Calculated properties

At the DFT-PBE level, cubic double perovskite Ba₂BiTaO₆ shows an electron effective mass m* of 0.68 m₀.
At the DFT (r2SCAN) level, half-Heusler HfPtGe (F-43m) shows an electron effective mass m* of 0.97 m₀.